Within DFT-LDA, Bi substituting for Mo in WMoS2Se2 in P-6m2 (1 in 4) (remark: doubtful: it includes the strain energy of another functional's geometry) is found to have a substitutional energy of 5.61 eV.

Within PET-MAD-S 1.6 (machine-learned potential), Si at the Ga position (SiGa) (site 2 of 3) in ordered PtAl₀.₂₅Ga₁.₇₅ in P4̄3m (substituted fraction x = 1/28) is found to have a substitutional energy of 0.16 eV.

Within r2SCAN+rVV10, W at the Cr position (WCr) in C15 NbCr₂ in Fd3̄m (substituted fraction x = 1/16) (remark: doubtful: it includes the strain energy of another functional's geometry) is found to have a substitutional energy of 0.08 eV.

Within GGA-PBE, Ga substituting for Pb (site 2 of 3) in Pb3ZrTi2O9 in P4mm (1 in 6) (remark: doubtful: it includes the strain energy of another functional's geometry) is found to have a substitutional energy of 1.00 eV.

Within r²SCAN, O substituting for N (site 2 of 4) in Ti8N5 in P-4m2 (1 in 10) is found to have a substitutional energy of -1.53 eV.

Se at the P position (SeP) in ordered AlAs₀.₅P₀.₅ in P4̄m2 (substituted fraction x = 1/8) was studied in GGA-PBE (remark: doubtful: it includes the strain energy of another functional's geometry), where its substitutional energy equals 0.74 eV.

Within DFT-LDA, H substituting for O (site 1 of 3) in Sn3GeO8 in Immm (1 in 16) (remark: doubtful: it includes the strain energy of another functional's geometry) is found to have a substitutional energy of 4.57 eV.

Within GGA-PBEsol, Ga at the Si position (GaSi) (site 2 of 3) in ordered Ge₁.₅Si₁.₅C in P3m1 (substituted fraction x = 1/12) is found to have a substitutional energy of -0.80 eV.